First-principles data

A neutral Te monovacancy (VTe) (site 2 of 7) in Bi₂Sb₄Se₂Te₇ (P1, #1) (30 atoms per supercell) was studied in PBE+D3(BJ), where its mean outward NN displacement Δr around the defect equals -0.161 Å and its maximum change in position of a host atom equals 0.487 Å.
Sn-site Al (AlSn) in ordered Sn₀.₅Ge₀.₅O₂ (P4̄2₁m, #113) (1 of 4 replaced) was studied in DFT (PBEsol), where its theoretical largest E_g near the Fermi energy equals 1.538 eV and its theoretical energy gap between occupied and unoccupied states equals 0.000 eV.
Within PBE+D3, a sheet of Bi2SSeTe (R3m) (3 layers) is found to have a theoretical band gap E_g of 0.5 eV.
A sheet of B4N3P (R-3m) (5 layers) was studied in HSE06@PBE, where its theoretical smallest valence-to-conduction band gap at the same k-point equals 4.053 eV.
A neutral O monovacancy (VO) (next to 2 Ge and 1 Sn) in ordered Ge₀.₅Sn₀.₂₅Si₀.₂₅O₂ (Immm, #71) (36 atoms per supercell, pure elements as reference) was studied in DFT (PBEsol), where its formation enthalpy equals 3.8 eV.
Within r2SCAN meta-GGA, chalcopyrite BeSiAs₂ is found to have a volume per atom of 19 Å3/atom.
Within DFT-LDA, ordered In₀.₂₅Ga₀.₅Al₀.₂₅Sb (Cm, #8) is found to have a theoretical band gap E_g of 0.3 eV.
The (100) surface of BaIn2SiGe (I4mm) (6.9 Å film) was studied in r2SCAN meta-GGA, where its theoretical band gap E_g equals 0.0 eV.
The (100) surface of ordered Sn₀.₅Si₀.₅O₂ (P4̄2₁m, #113) (film 9.1 angstroms in thickness) was studied in HSE06@PBE, where its theoretical band gap E_g equals 3.6 eV.
IrO₂ (P4₂/mnm, #136) was studied in DFT (PBEsol), where its N(E) within ~0.4 eV of E_F equals 0.460 states/eV per atom.
Within PBE+D3(BJ), a freestanding sheet of NbYSe₄ (P2/m, #10) (number of layers: 1) is found to have a N(E) within ~0.2 eV of E_F of 0.158 states/eV per atom.
A neutral Ge-on-C antisite defect (GeC) in Si₄Ge₃C (P4̄3m, #215) (32 atoms per supercell, pure elements as reference) was studied in PET-OMat-S (machine-learned potential), where its formation enthalpy equals -1.4 eV.